DFT results

GGA-PBEsol run on Ca5B3O9F (Cm), +2.25% shear strain between [100] and [010] finished: electron band mass = 0.57 m_0
HSE06 hybrid DFT run on ordered PbSe₀.₅S₁.₅ (Pmc2₁) finished: density = 6.659 g/cm3, mean nearest-neighbor separation = 2.453 angstrom, a-axis lattice constant = 7.624 angstrom, b = 6.220 angstrom, unit-cell parameter c = 6.201 angstrom
AM05 run on Nb₃Ru (Pm-3n), ε_[111] = +1%, uniaxial finished: theoretical band-gap energy = 0.00 eV
GGA-PBEsol run on Pb2Zn2Se3Te (P3m1) (remark: without LO-TO splitting) finished: highest phonon wavenumber at q = 0 (without LO–TO splitting) = 215 cm^-1
r2SCAN meta-GGA run on Al₆VCrMn₈ (I4/mmm) (remark: doubtful) finished: magnetic moment = 1.36 μB per atom
DFT-LDA run on MgTi₃Ru₄ (R-3m), +1% (0001) biaxial strain finished: electronic DOS in a window of about ±0.2 eV centered on the Fermi energy = 0.662 states/eV per atom
HISS+SOC run on zinc-blende MgSe (F-43m), +1.12% [001]/[110] shear strain finished: theoretical smallest valence-to-conduction band gap at the same k-point = 3.908 eV, hole effective mass m_h* harmonically averaged over directions = 0.534 m_0 [measured: unstrained MgSe (zincblende, F-43m): band gap 4.0 eV]
r2SCAN meta-GGA run on Nb₃W₃Mo₂ (Cmm2), ε_[100] = +3%, uniaxial finished: mean atomic volume = 16.7 Å^3/atom